DFT results

| crystal | space group | system | theory | result |
|---|---|---|---|---|
| Ca2MgZnBi4 | C2, No. 5 | gallium-for-zinc substitution, 1-in-4 replacement | optPBE-vdW | DOS within ~0.4 eV of EF 0.239 states/eV per atom |
| (11-20) Pb2CdSTe2 surface | P-3m1, No. 164 | film thickness 4.3 Å | GGA-PBEsol | electron affinity χ 3.8 eV |
| Cs2TlRuF6 | Fm-3m, No. 225 | - | PET-OMat-S (machine-learned potential) | mean atomic volume 21 Å³/atom |
| BaIrPtGa2 | P4/nmm | (100) surface, 8.7 Å film | GGA-PBEsol | E_surf 1.1 J m⁻² |
| SnGe5Se3Te3 | Cm, No. 8 | - | PET-OMat-S (machine-learned potential) | G_Hill 18.13 GPa; Hill Young's modulus EH 45.73 GPa; ν_VRH 0.261; aggregate compressional wave velocity VP 3.152 km/s; speed of sound (shear waves, polycrystal) 1.792 km/s; Debye temperature from elastic constants 197.7 K |
| MgSc4PtCu2 | R-3m, No. 166 | neutral copper vacancy, 32-atom supercell, referenced to the pure elements | PET-OMat-S (machine-learned potential) | formation energy 1.2 eV |
| Cs2CoS2F | P-3m1, No. 164 | potassium-for-cesium substitution, 1-in-8 replacement | r2SCAN+rVV10 | theoretical widest band gap in the vicinity of the Fermi level 1.285 eV; theoretical highest occupied to lowest unoccupied eigenvalue gap 1.285 eV |
| SrMg6Al2 | P4/mmm, No. 123 | - | WC | formation enthalpy -0.1 eV atom⁻¹ |
| AlCu | - | (010) film, about 8 Å thick (on the ordered crystal's own axes) | optB86b-vdW | vacuum work function 4.7 eV |
| Hf2Pd9Sn | P4/mmm, No. 123 | neutral palladium antisite on the hafnium site, 24-atom simulation cell | HSE | DOS within ~0.4 eV of EF 0.284 states/eV per atom |
| 211 MAX phase V2AlC | - | neutral vanadium antisite on the aluminum site, 32-atom simulation cell | r²SCAN | mean outward displacement of first-shell atoms from the defect site 0.003 Å; displacement d_max of the most displaced host atom 0.026 Å |
| L12 VRh3 | - | titanium-for-vanadium substitution, 12.5% Ti-doped | HSEsol | DOS within ~0.4 eV of EF 0.409 states/eV per atom |